formula, space group, system, method, remark, result
cubic TaNb₃Co₁₂, Im-3m, -, GGA-PBEsol, -, density of states N(E) averaged over approximately EF ± 0.4 eV 1.088 states/eV per atom; enthalpy of mixing ΔH_mix from the Pm-3m end members TaCo₃ and NbCo₃ 0.121 meV/atom
tetragonal MgNbPt₂, P4/mmm, "(110) surface, 8.1 Å film", GGA-PBEsol, -, surface formation energy 2.20 J/m^2
hexagonal YGaO₃, P6₃cm, "selenium substitutional on oxygen (site 3 of 4), 1 in 18", GGA-PBEsol, -, computed largest spacing between adjacent energy levels near the Fermi level 2.164 eV; computed energy gap between occupied and unoccupied states 2.164 eV
AlB2-type ZrB2, P6/mmm, "Cu substituting for Zr, 12.5% Cu", r2SCAN+SOC, -, density of states N(E) averaged over approximately EF ± 0.4 eV 0.158 states/eV per atom
hexagonal NbSe₂, P6₃/mmc, "yttrium substitutional on niobium (site 2 of 2), 1 in 12", PET-MAD-S 1.6 (machine-learned potential), doubtful: it includes the strain energy of another functional's geometry, substitution energy -0.99 eV
tetragonal Sc₄CS₃, I4/mmm, "(100) surface, 7.6 Å film", r2SCAN+D3(BJ), -, density of states N(E) averaged over approximately EF ± 0.2 eV 0.371 states/eV per atom
Cu3AlTe4, P-43m, "Sn substituting for Al, 1 in 4", MACE-MPA-0 (machine-learned potential), -, substitution energy 1.11 eV
monoclinic Nb₂MoS₅Se, Cm, -, r2SCAN+D3(BJ)-ATM, -, formation energy from the elements -1.15 eV/atom
orthorhombic Cs₂Li₂ZrSe₄, C222, "sulfur substitutional on selenium, 1 in 16", HSE, -, substitution energy -0.16 eV
monoclinic HfTi₃Ge₂Si₆, C2, -, HSE, -, density of states N(E) averaged over approximately EF ± 0.4 eV 0.275 states/eV per atom
orthorhombic GaVO₄, Cmcm, -, r2SCAN+D3(BJ)-ATM, -, computed largest spacing between adjacent energy levels near the Fermi level 3.559 eV; computed energy gap between occupied and unoccupied states 3.559 eV
Mg2Cd3S5, I-4m2, -, SOGGA, -, computed Eg 1.71 eV
monoclinic Fe₂IrRh₆, C2/m, "(001) surface, 19.3 Å film", GGA-PBEsol, -, work function 5.13 eV
hexagonal HfTa₃C₂, P6₃/mmc, "neutral native tantalum interstitial, 48-atom cell, from the pure elements", r²SCAN, -, formation energy 6.56 eV
monoclinic Mg₅Pt₂₀Zn₁₃Sn₂, C2/m, middle pair, BEEF-vdW, -, density of states N(E) averaged over approximately EF ± 0.4 eV 0.227 states/eV per atom
orthorhombic Hf₂ZrRu₃Ge₂Si, Amm2, -, HISS, -, computed Eg 0.00 eV
hexagonal Sc₂AsTe, P6₃/mmc, "(11-20) surface, 3.9 Å film", HSE, -, density of states N(E) averaged over approximately EF ± 0.4 eV 0.490 states/eV per atom
hexagonal MgYbGa₄, P-6m2, "(11-20) surface, 4.4 Å film", r²SCAN, "doubtful: the cells may differ in a second way, such as a distortion that only some of them made, so their differences needn't come from the stated change", work function 3.94 eV
triclinic CdHg₃Mg₂O₆, P1, -, revTPSS, doubtful: it includes the strain energy of another functional's geometry, enthalpy of mixing ΔH_mix from the Cmc21 end members Hg₂MgO₃ and Cd₂MgO₃ -0.922 meV/atom
rhombohedral V₇Fe₆, R-3m, -, PET-OMat-S (machine-learned potential), -, VRH shear modulus G 69.75 GPa; polycrystalline Young's modulus (Hill) 183.7 GPa; elastic modulus C11 302.7 GPa; elastic modulus C12 135.7 GPa; elastic modulus C13 110.7 GPa; elastic modulus C33 213.0 GPa
orthorhombic Cd₂HgZnSe₄, Amm2, "neutral missing mercury atom, 32-atom cell, from the pure elements", r²SCAN, -, formation energy 2.39 eV
cubic Pd₆Zn₂B, Fm-3m, "(111) surface, 13.7 Å film", GGA-PBEsol, doubtful, work function 4.92 eV
tetragonal Mo₂RuCu, P4mm, -, MACE-MPA-0 (machine-learned potential), -, elastic modulus C11 235.5 GPa; elastic modulus C12 225.2 GPa; elastic modulus C13 189.3 GPa; elastic modulus C33 288.4 GPa; elastic modulus C44 -543.8 GPa
Tl2PbHfSe4, C2/c, "neutral Pb-on-Tl antisite, 32-atom cell, from the pure elements", GGA-PBEsol, -, formation energy 0.91 eV
Zr4Zn2S, C2/m, "(010) surface, 9.4 Å film", HSEsol, -, computed Eg 0.00 eV
rhombohedral Ca₂Pd₃Bi, R-3m, "neutral hydrogen interstitial, 24-atom cell", GGA-PBEsol, -, density of states N(E) averaged over approximately EF ± 0.4 eV 0.440 states/eV per atom
double perovskite La₂NiPtO₆, -, -, GGA-PBEsol, -, net magnetization 0.20 Bohr magnetons per atom
monoclinic AlSBr, C2/m, "germanium substitutional on aluminum, 1 in 12", r²SCAN, -, total spin moment ms of the cell 1 Bohr magnetons; highest spin moment of any atom 0.209 Bohr magnetons
tetragonal CoPd₃, P4/mmm, "(110) surface, 7.6 Å film", LDA, doubtful: it includes the strain energy of another functional's geometry, surface formation energy 2.26 J/m^2
SnZnGe2O6, R3, "neutral Zn vacancy, 40-atom cell, from the pure elements", LDA, doubtful: it includes the strain energy of another functional's geometry, formation energy 0.98 eV
CuInS2, Pnma, "(010) surface, 9.5 Å film", BLYP, doubtful: it includes the strain energy of another functional's geometry, surface formation energy 0.19 J/m^2
tetragonal Ti₃RuPd₄, P4/mmm, "platinum substitutional on palladium (next to 8 Pd, 1 Ru and 5 Ti), 1 in 16", r²SCAN, -, density of states N(E) averaged over approximately EF ± 0.4 eV 0.497 states/eV per atom